formula & space group & functional & remark & result \\
\hline
CrIr2Te4 & C2/m & r2SCAN & doubtful: it includes the strain energy of another functional's geometry & E_form -0.29 eV per atom \\
Co3Pd2Ge3 & P3m1 & HSE03 & - & net magnetic moment μ 0.63 μB/atom \\